According to HSE06 hybrid DFT, the Pd-Pb compound PdPb in Cmcm has a calculated VBM–CBM gap of 0.00 eV.